[HSE06 on r2SCAN+rVV10 geometries] isolated slab with 3 metal-atom layers built from bulk ferroelectric Pca21 Hf₀.₅Zr₀.₅O₂ in the (001) orientation, polar c axis, layer-by-layer Hf/Zr ordering, coverage of 2 H₂O on each face with 1 H⁺ relocated from the positive to the negative face, both per 26 Å² (remark: not checked against measurements; sensitive to the arrangement of H; the k-mesh can miss a band edge): electron affinity of the P+ face measured from the bulk EC = 1.17 eV, bulk-based EA of the negatively polarized surface = 0.66 eV
[r2SCAN+rVV10] isolated slab with 5 metal-atom layers built from bulk ferroelectric Pca21 HfO₂ in the (111) orientation, polar axis along c, 1×2 cell, OH⁻ added to the positive face and H⁺ to the negative face, 3 of each per 90 Å² cell (remark: not checked against measurements; sensitive to the arrangement of H; the k-mesh can miss a band edge): electron affinity of the P+ face measured from the bulk EC = 1.66 eV, bulk-based EA of the negatively polarized surface = 0.82 eV
[HSE06 on r2SCAN+rVV10 geometries] vacuum-separated ZrO₂ (001) slab containing 4 cation planes and constructed from the tetragonal structure (space group P42/nmc), 3.6 x 3.6 x 5.2 Å reference cell for hkl, uncovered surfaces (remark: not checked against measurements; the k-mesh can miss a band edge): bulk-referenced electron affinity (average of the two surfaces) = 3.02 eV
[r2SCAN+rVV10] a free-standing (100) film of 6 cation layers cut from rutile (P42/mnm) TiO2, 2×2 cell, with 3 H2O taken up on each face per 54 Å² cell (remark: not checked against measurements; sensitive to the arrangement of H; the k-mesh can miss a band edge): bulk-referenced electron affinity (average of the two surfaces) = 4.31 eV